m-zirconium oxide, magnesium-nitrogen pair (Mg_Zr–N_O), charge 0, spin 1/2, on the O site with 3 Zr at a mean 2.09 Å, about C1 symmetry, nucleus: O with 3 Zr at 2.15 to 2.22 Å and 1 Mg at 2.28 Å, 2.68 Å from the atom with the most spin / DD-PBE0 on HSE06 geometries / ¹⁷O A_iso -6.86 MHz / anisotropic part b of the ¹⁷O hyperfine interaction (A∥ = a_iso + 2b) -3.39 MHz / spin density integrated over the atom's Voronoi cell 0.019 electrons
bare Cu(110) surface, band of the symmetric C-H stretch of CH3 bonded to N (2 modes per cell) at the reacting site after the step SiMe3(NMe2) → SiMe3* + NMe2*, 1.1 nm² surface cell / r2SCAN+rVV10 (remark: not checked against measurements; the product may have lower forms) / per-cell infrared absorption intensity for light polarized normal to the surface 22 km/mol
wurtzite zinc(II) oxide, nitrogen-sodium pair (N_O–Na_Zn), charge -1, C3v symmetry, local vibrational mode: the 2nd highest of 2, in a phonon gap / DFT (r2SCAN) (remark: its lab check passed, but had no case like this) / change in harmonic vibrational frequency on ¹⁵N labelling of the ¹⁴N atom of the defect -4.7 cm^-1
(-111) surface of monoclinic HfO2, originally clean, then Br-substituted (O replaced by 2 Br, 0.8 per nm²), recoil ejection of HfBr from the surface, outward normal recoil on the HfBr moiety as a whole, bridging ligands shared with neighbours included, surface coordination 6 Hf-O/1 Br-Hf, Hf 2.67 Å down from the highest atom, 1.31 nm² surface cell, 0 K / r2SCAN+rVV10 on r2SCAN geometries (remark: not checked against measurements) / unrelaxed removal energy of neutral HfBr (all atoms fixed) 22.17 eV
Mo(CO)6(ads) → Mo(CO)5(ads) + CO(ads) on Mo(321) / rev-vdW-DF2 (remark: this method missed its lab check) / energy barrier for the surface reaction from the adsorbed initial state 0.02 eV / apparent activation barrier, referenced to the gas-phase reactant -5.33 eV
GaAs (F-43m) with Zr on 6.25% of the Ga sites (1.4×10²¹ cm⁻³), periodic array of neutral dopants, at the undoped r2SCAN lattice, no spin-orbit coupling / TASK on r2SCAN geometries (remark: not checked against measurements) / theoretical E_g (undoped host) 1.537 eV
wurtzite gallium(III) nitride (P6_3mc), iron-oxygen pair (Fe_Ga–O_N), charge +1, spin 5/2, about Cs symmetry, nucleus: N with 1 Fe at 1.94 Å and 3 Ga at 1.95 to 1.96 Å, 1.94 Å from the atom with the most spin, mean of 2 alike / hybrid DFT (HSE06) / p-orbital spin population in the atom's PAW sphere 0.116 electrons
amorphous Ga2O3, O atom (bonded to 3 Ga; 2.92 Å from the defect) at an O vacancy with one H 2.9 Å away (charge -1; as H on metal; the missing O was bonded to 3 Ga; the metals nearest to the vacant site are Ga at 1.3 Å, Ga at 1.6 Å, Ga at 2.6 Å, Ga at 3.5 Å and Ga at 3.5 Å) / DFT (r2SCAN) (remark: not checked against measurements; a learned potential made the glass; metals trap two of the electrons; without the cell's charged background, about 0.2 eV higher per unit of positive charge; with the core hole its sign may differ) / ΔE_B(O 1s, initial state) with respect to the pristine-film O average -0.24 eV / ΔE_B(O 1s, initial state) with respect to the same site in the defect-free cell -0.07 eV
hexagonal La2O3 (P-3m1), Ni on La's site, net spin 1 μB at charge -2 and 0 μB at charge -3 / DFT (r2SCAN) (remark: it has rearranged away from the named sites) / generalized coordinate change ΔQ, charge states -2/-3 5.06 amu^½ Å / peak atomic displacement for the -2/-3 charge-state pair 0.50 Å
O-site N near the a-Al2O3/a-InGaZnO4 interface, distance to interface 2 = 2.7 Å, in a-InGaZnO4, nearest neighbors 1 × Ga, 2 × In, 1 × Zn / hybrid DFT (HSE06) (remark: one site in one model) / net spin magnetic moment in charge state +2 1 μ_B / distance from the N atom to its nearest bonded neighbor, O, in the +2 charge state 1.329 Å / IAO partial charge on N (charge state +2) -0.26 e / largest atomic Hirshfeld spin population, on N, charge state +2 0.64 μ_B
Si dangling bond (backed by three C) with N in place of the Si near the interface of SiO2 on the polar faces of 4H-SiC (model 3), at a depth of 0.7 Å in 4H-SiC, measured from interface 1 between its Si face (0001) and SiO2 / TASK (remark: one site in one model; the same calculation in HSE06 missed its lab check) / thermodynamic transition level ε(+1/0) relative to the 4H-SiC valence band maximum 0.50 eV / thermodynamic transition level ε(0/-1) relative to the 4H-SiC valence band maximum 2.65 eV
heavily beryllium-doped GaSb (F-43m, 1.1×10²¹ dopant atoms/cm³ on 6.25% of the gallium sites), periodically repeated neutral impurity, at the pure host's r2SCAN+rVV10 lattice constants, SOC not included / HSE06 on r2SCAN geometries (remark: not checked against measurements) / ΔE_V on doping (host-core aligned) 0.101 eV / spectral weight P_Km(k) of the valence band edge state 99 % / Be character of the VBM 1.0 % / CBM energy of the doped crystal relative to the pristine CBM, after alignment at the host cores 0.148 eV / CBM spectral weight 97 % / Be-projected weight of the conduction-band edge 1.3 %
Ru/Si-terminated CsCl-type RuSi(110) precovered with 5.1 Cl per nm², with RuCl2(CO)3 adsorbed, supercell area of 0.97 nm² / rev-vdW-DF2 (remark: the surface itself rearranges; an adsorbed state may be short-lived) / minimum bond length from adsorbed-species ruthenium to surface silicon 2.50 Å / shortest bond from adsorbate Ru to surface Ru 2.93 Å / minimum bond length from adsorbed-species carbon to surface ruthenium 2.15 Å / minimum bond length from adsorbed-species chlorine to surface ruthenium 2.53 Å / longest Ru-C bond length in the adsorbate 2.01 Å / longest C-O bond length in the adsorbate 1.18 Å
the reaction SiH4* → SiH3* + H* on Si-terminated CoSi2(111) precovered with 0.7 iPr-dad per nm², 1.49 nm² cell, iPr-dad: 1,4-diisopropyl-1,4-diazabutadiene / harmonic transition-state theory on r2SCAN+rVV10//rev-vdW-DF2 (remark: the same calculation in rev-vdW-DF2 missed its lab check on clean surfaces' barriers; DFT didn't follow the whole path) / log10(k_f/s⁻¹) at 200 °C 8.1 / log10(k_f/s⁻¹) at 300 °C 8.8 / log10(k_f/s⁻¹) at 400 °C 9.2 / log10 of the reverse rate constant in s⁻¹ at 300 °C, per site at unit coverages -1.7 / log10 of the probability of reaction per impinging gas molecule at 300 °C, provided the layer does not block it -2.9
subsurface interstitial N under the Si-terminated tetragonal WSi2(112) surface, the most weakly bound atom of an adsorbed layer of 9.7 N atoms/nm² (8 per cell), with the others left on the surface, most stable site up to 2.15 Å deep / r2SCAN+rVV10 on rescaled rev-vdW-DF2 geometries (remark: the same calculation in rev-vdW-DF2 missed its lab check on pure metals; the layer reconstructs the surface, and other reconstructions may be lower; reference state: metastable, as a structure with one of the layer's atoms under the surface lies lower) / relative energy vs. surface N 0.35 eV
regular Si-Si bond with added 2 H near the interface of SiO2 on Si0.75Ge0.25(001) strained to Si, 1.5 Å deep in Si0.75Ge0.25, measured from interface 1 / TASK (remark: one site in one model; one charge is only metastable; includes a wider rearrangement of the stack; its depth differs with its charge; the same calculation in HSE06 missed its lab check) / trap energy E_T − E_V for the +1/0 transition, with respect to the Si0.75Ge0.25 valence band -0.52 eV
gaseous SiCl2(py), name: dichloro(pyridine)silicon / CCSD(T)//ωB97X-D3(BJ) (remark: not checked against measurements) / IP_vert 8.09 eV / first adiabatic ionization energy 7.19 eV / electron affinity at the fixed neutral geometry 0.70 eV / electron affinity (adiabatic) 1.23 eV / vertical detachment energy of the anion 1.53 eV
bilayer of GaSe-type In2SeTe (Se-In-In-Te from the bottom) in AbbA CbbC stacking, site letters run upward through the stack, cations lowercase and anions uppercase / optB86b-vdW (remark: not checked against measurements) / valence band edge referenced to the upper vacuum level -5.224 eV / conduction band edge E_c relative to the vacuum level on the upper side -4.474 eV
amorphous SiO2 surface carrying 4.1 × 10¹⁴ OH/cm², band of the O-H stretch of hydrogen-bonded OH bonded to Si (the 2nd highest in wavenumber of 3 such; one mode per cell) at the reacting site after the step O-H* + SiMe3(OEt) → O-SiMe2(OEt)* + CH4, 1.5 nm² surface cell / DFT-PBEsol (remark: not checked against measurements; one small patch, and a learned potential made the glass; the product may have lower forms; rough, from few k-points) / I_IR per cell (in-plane, x + y) 1000 km/mol
tungsten(IV) selenide, Se PKA, 2H stacking, CN = 3 (W), 150-atom cell, 0 K, cell parameters from r2SCAN+rVV10, launched in the [-0.18 -0.82 1 0.12] direction, 50° off the nearest bond, miss distance 0.8 Å from the W atom 4.1 Å in front / r2SCAN molecular dynamics / peak kinetic energy of the most energetic secondary recoil for a primary recoil of 6.91 eV 1.0 eV / peak kinetic energy of the most energetic secondary recoil for a primary recoil of 9.95 eV 1.1 eV / peak kinetic energy of the most energetic secondary recoil for a primary recoil of 14.3 eV 1.7 eV / peak kinetic energy of the most energetic secondary recoil for a primary recoil of 17.2 eV 2.4 eV / peak kinetic energy of the most energetic secondary recoil for a primary recoil of 20.6 eV 3.4 eV / peak kinetic energy of the most energetic secondary recoil for a primary recoil of 24.8 eV 4.5 eV
amorphous In-Ga-O with In:Ga = 1:2, Ga atom (bonded to 4 O; 2.45 Å from the defect) at interstitial H (charge -1; as a hydroxyl; nearest metals Ga at 2.3 Å, Ga at 2.5 Å, Ga at 2.5 Å, Ga at 2.6 Å and In at 3.0 Å) / HSE06 on r2SCAN geometries (remark: such values missed their lab check; a learned potential made the glass; metals trap two of the electrons, and in HSE06 such forms are almost never as stable as charge +1; includes a lasting rearrangement of the glass; the sign means little, as η is near 1) / ⁷¹Ga C_Q 25.6 MHz
α-AlF3(01-12) at its sixfold site, ligand transfer F* + Al(C2H5)3 → C2H5* + AlF(C2H5)2, which hands C2H5 to a top Al atom (originally bonded to 6 F), 1.92 nm² cell / rev-vdW-DF2//r2SCAN+rVV10 (remark: not checked against measurements; the product has a lower form) / energy change of reaction, separated reactants to products after desorption 0.84 eV / reaction energy of the product desorption step 2.03 eV
Si2H6 on CO-covered, Si-terminated NiSi2(111) (CO coverage 7.8 nm⁻²), supercell area of 1.15 nm² / rev-vdW-DF2 (remark: the surface itself rearranges; the layer rearranges into a lower form than its reference; the layer has a lower arrangement that the search missed; the layer is metastable) / q_ads (Bader) 0.04 e / adsorption-induced work function change -0.20 eV / highest-frequency harmonic mode of the adsorbate 2183 cm^-1
thermal ALD of MoSi2 on Si-terminated hexagonal MoSi2(10-11) from Mo(N(CH3)2)4, then SiHCl3, then H2, doses: 10 Pa for 2 s then 100 Pa for 10 s then 100 Pa for 10 s, with 5 s purges / a mean-field microkinetic model on rev-vdW-DF2 (worse than guessing on published processes) (remark: this model missed its lab check; growth from the precursor alone may be false; the model has no sink for the precursor's carbon, so any that stays limits growth; saturation is unsure, as dense layers rebuild the surface; unlimited, CVD-like growth from an endless supply of gas, off the film's composition, with solid Mo2C favoured) / net Mo deposition per ALD cycle at 200 °C 3100 atoms/nm² / net Si deposition per ALD cycle at 200 °C 0.59 atoms/nm² / net Mo deposition per ALD cycle at 300 °C 100000 atoms/nm² / net Si deposition per ALD cycle at 300 °C 2.9 atoms/nm²
HCOOH on acac-precovered Rh(211) (1.7 acac/nm²), 1.78 nm² cell, acac: acetylacetonate / optB88-vdW//rev-vdW-DF2 (remark: the same calculation in rev-vdW-DF2 missed its lab check on clean surfaces; the clean surface's cell may differ in width) / adsorption energy difference from the bare surface (positive if weaker) 0.02 eV
a Ga vacancy near the interface of SiO2 on the polar faces of GaN, 3.9 Å into the GaN from interface 2, the N face, (000-1), of GaN against SiO2, at a site bonded to 4 N / hybrid DFT (HSE06) (remark: one site in one model; the defect moves or rebonds away from this site; not converged with the cell's size; an unsure charge correction; this method missed its lab check) / vertical charge transition level above the GaN VBM (charge +4 → +3) 0.83 eV / E_relax after vertical transition (+4 → +3) 0.68 eV / offset ΔQ of the potential energy minima in the configuration coordinate diagram, +4/+3 2.5 amu^½ Å
fluorinated anatase TiO2(101), with 10.3 F per nm², reaction Ti(HCOO)* + F* + HCOOH(g) → Ti(HCOO)2* + HF(g) at a top Ti atom (originally bonded to 4 O and 2 F), 1.16 nm² supercell / r2SCAN+rVV10 (remark: not checked against measurements) / ligand uptake energy (negative = exothermic) 0.27 eV
vanadium disilicide (P6_222), O bound to the Si vacancy, O coordination: 1 Si + 2 V / DFT (r2SCAN) / q_Bader(O) -1.44 e / Bader atomic volume of oxygen 10.2 Å^3
interstitial H near the a-La2O3/a-HfO2 interface, host a-La2O3, depth from interface 1: 0.7 Å, bonded neighbors: 1 O at q = +1, 1 Hf and 2 La at q = -1 / TASK (remark: one site in one model; not converged with the cell's size; its depth differs with its charge; the same calculation in HSE06 missed its lab check) / effective U for charge state 0 -3.63 eV
amorphous In-Ga-O with In:Ga = 1:1, Ga atom (bonded to 5 O; to 4 O without the defect; 2.42 Å from the defect) at interstitial H (charge -1; as a hydroxyl; nearest metals Ga at 2.4 Å, In at 2.5 Å, In at 2.6 Å, Ga at 3.1 Å and In at 3.2 Å) / DFT (r2SCAN) (remark: not checked against measurements; a learned potential made the glass; metals trap two of the electrons, and in HSE06 such forms are almost never as stable as charge +1; includes a lasting rearrangement of the glass; without the cell's charged background, about 0.2 eV higher per unit of positive charge; with the core hole its sign may differ) / ΔE_B(Ga 1s, initial state) with respect to the pristine-film Ga average -0.28 eV / ΔE_B(Ga 1s, initial state) with respect to the same site in the defect-free cell -0.45 eV
zinc-blende SiGe (F-43m), Ni on Si's site, an ordered alloy, charge +1, spin 1/2, about C3v symmetry, nucleus: Ge with 1 Ni at 2.31 Å and 3 Si at 2.41 Å, 2.31 Å from the atom with the most spin / DD-PBE0 on HSE06 geometries (remark: sensitive to the k-mesh) / spin density integrated over the atom's Voronoi cell 0.160 electrons
amorphous InGaZnO4 surface carrying 6.9 × 10¹⁴ OH/cm², band of the W-F stretch of F bonded to W (mixed with the W-O stretch of OH bonded to Ga and W; skeletal bend at W bonded to five F and two O; the 3rd highest in wavenumber of 3 such; one mode per cell) at the reacting site before the step O-WF5* + H2O → O-WF4(OH)* + HF (earlier: WF6 binds at O-H and loses F as HF), 1.2 nm² surface cell / rev-vdW-DF2 (remark: not checked against measurements; one small patch, and a learned potential made the glass) / per-cell infrared absorption intensity for light polarized normal to the surface 1.5 km/mol